DFT results

[HSE06+D3(BJ)] C4H9NO4Se (Pc), ε_biax = -0.8% in the (001) plane: computed E_g = 5.2 eV
[LDA] Pb3SnMgTe5 (R3m): direction-averaged hole mass m_h (harmonic mean) = 0.127 m_0
[r2SCAN] Ba2LaRhO6 (C2/m): mean bond length between the Rh site and its 6 nearest neighbours = 1.960 angstrom
[r2SCAN] BaPtZn3 (Pm-3m): cell parameter a = 4.890 angstrom, density = 7.506 g cm⁻³, nearest-neighbor distance averaged over all atoms = 2.648 angstrom
[PBEsol] GaB2As2Sb (Imm2), ε_biax = +1% in the (100) plane: computed E_g = 0.0 eV
[LDA] PbSiC2 (Pmm2), P = 1 GPa: electronic density of states near the Fermi level (within about 0.2 eV) = 0.326 states/eV per atom
[r2SCAN] ordered Cd0.25Mg0.75O (Pmm2): electron band mass = 0.33 m_0
[mBEEF] NpOI (P4/nmm) (remark: doubtful): electronic density of states near the Fermi level (within about 0.2 eV) = 1.540 states/eV per atom, spin polarization near E_F = 100 %
[LDA] BaTiAs2O8 (P-3), (0001) plane strained biaxially by +4.5%, remaining dimensions unchanged: computed direct band gap = 2.709 eV
[r2SCAN] ordered Ta0.5Nb0.5Ru2Co (Pmm2): ΔH_f = -0.1 eV atom⁻¹
[PBEsol] Ca2MnS3 (P-3m1), on the lattice of Ca2MgS3: direction-averaged hole mass m_h (harmonic mean) = 0.530 m_0, G_Hill = 37.36 GPa, modulus of elasticity (Hill average) = 94.10 GPa, C11 = 113.3 GPa, C12 = 43.17 GPa, C13 = 40.25 GPa
[LDA+U] stibivanite (Sb2VO5) (C2/c), spins alternating (001) planes: computed E_g = 2.5 eV
[r2SCAN] InGa2Al3As6 (P3m1), at the lattice parameters of InGa2Al3P6: G_Hill = 40.44 GPa, modulus of elasticity (Hill average) = 108.3 GPa, C11 = 171.7 GPa, C12 = 89.24 GPa, C13 = 69.60 GPa
[EV93] Fe2BC (P-6m2), at the lattice parameters of Ru2BC: electronic density of states near the Fermi level (within about 0.4 eV) = 0.730 states/eV per atom, spin polarization near E_F = -6.36 %, max. atomic spin moment m_s = 1.222 μ_B
[r2SCAN+rVV10] Zr2MnFeIr2Al2 (P-4m2) (remark: doubtful): average volume per atom = 16 Å³/atom
[LDA] UPt2Ge2 (P4/nmm) (remark: doubtful: it includes the strain energy of another functional's geometry): ΔH_f = -0.4 eV atom⁻¹
[r2SCAN] Ba2HgSbBi (Cmc21), (001) plane strained biaxially by +1.5%, remaining dimensions unchanged (remark: doubtful: the gap is so narrow that the bands may be crossed or inverted): computed E_g = 0.1 eV
[HSE06] Sc2CoAl4Ge2 (I4/mmm), ε_biax = -2.4% in the (100) plane: electronic density of states near the Fermi level (within about 0.2 eV) = 0.196 states/eV per atom, total energy per atom referenced to zero strain = 15.51 meV atom⁻¹, direction-averaged in-plane stress σ_ip (positive for tension) = -6.504 GPa
[rev-vdW-DF2] Nb2TaMoSe8 (Pmm2): ΔH_f = -0.8 eV atom⁻¹
[PBEsol] CaLaZn (I4mm), [100] axis strained uniaxially by -0.8%: electronic density of states near the Fermi level (within about 0.2 eV) = 0.807 states/eV per atom, average electron speed at the Fermi level = 2.946 10⁵ m/s, total energy per atom referenced to zero strain = 0.303 meV atom⁻¹, uniaxial stress (tension positive) = -0.389 GPa
[r2SCAN] PdPtSe4 (Pca21): average volume per atom = 20 Å³/atom
[PBEsol] NbAu3 (Pmmn): average volume per atom = 17 Å³/atom
[r2SCAN] YGa12 (Fm-3m): average volume per atom = 22 Å³/atom
[LDA] PtCu (Cmmm) (remark: doubtful: it includes the strain energy of another functional's geometry): energy relative to the Pmmn phase = -19.81 meV atom⁻¹
[HSE06] FeAu2In (Pmmm): electronic density of states near the Fermi level (within about 0.4 eV) = 0.279 states/eV per atom, max. atomic spin moment m_s = 3.327 μ_B
[r2SCAN] ordered Sc2Al0.5In0.5Si2 (P4/m), +4.5% shear, axes [110] and [001]: electronic density of states near the Fermi level (within about 0.2 eV) = 0.338 states/eV per atom, total energy per atom referenced to zero strain = 10.29 meV atom⁻¹, shear stress = 4.067 GPa
[SevenNet-l3i5+D3(BJ) (machine-learned potential)] Hf2ZrSnS8 (P1): configurational energy (P2 ordering taken as zero) = -0.022 meV atom⁻¹
[r2SCAN] ilmenite-type CaSnO3, ε_biax = -3% in the (0001) plane (remark: doubtful): direction-averaged hole mass m_h (harmonic mean) = 2.411 m_0
[PBEsol] InB3AsPSb2 (I212121): electronic density of states near the Fermi level (within about 0.4 eV) = 0.111 states/eV per atom
[r2SCAN] Co4FePtNi12 (P-1), [100] axis strained uniaxially by +2%: net magnetization = 1.1 Bohr magnetons per atom
[BEEF-vdW] MgPbSnS3 (P3m1): direction-averaged hole mass m_h (harmonic mean) = 0.250 m_0, G_Hill = 29.64 GPa, modulus of elasticity (Hill average) = 75.74 GPa, C11 = 88.49 GPa, C12 = 38.51 GPa
[PBEsol] CoNi3Ge2 (P4mm), ε_biax = +1.6% in the (001) plane: average volume per atom = 12 Å³/atom